{"compound": "Σ5 (001) twist grain boundary in rock-salt HfN", "method": "LAK + Landauer transport", "remark": "the same calculation in r2SCAN missed its lab check on pure metals' clean boundaries", "Sharvin-corrected specific resistance [fΩ m²]": 1.32, "average reflection probability R [%]": 58.4, "G/A (Landauer) [×10¹⁵ S/m²]": 0.4430}